[DFT-LDA] alpha-TeO₂(101), 8.1 Å film: conduction band minimum below the vacuum level = 4.01 eV
[r²SCAN+D3(BJ)-ATM] RbSnCl₂I(001) (#11), 8.2 Å film: conduction band minimum below the vacuum level = 2.81 eV
[r2SCAN meta-GGA] AgSbS2 (P2/c), (001) surface, 10.8 Å film: conduction band minimum below the vacuum level = 3.98 eV
[r²SCAN+D3(BJ)-ATM] Ca₂LaTaO₆(010) (#12), 11.7 Å film: conduction band minimum below the vacuum level = 2.18 eV
[rev-vdW-DF2] CaAg2SiSe4 (I222), (100) surface, 7.0 Å film: conduction band minimum below the vacuum level = 4.56 eV
[DFT-LDA] GeAs2 (Pbam), sheet, 2 layers: conduction band minimum below the vacuum level = 4.26 eV
[WC] ordered PtS₁.₅Se₀.₅, neutral sulfur antisite on the selenium site in a sheet, 36-atom cell (remark: doubtful): conduction band minimum below the vacuum level = 4.46 eV
[rMS-RPBEl] InAl4P5 (I-4), (100) surface, 13.1 Å film: conduction band minimum below the vacuum level = 4.12 eV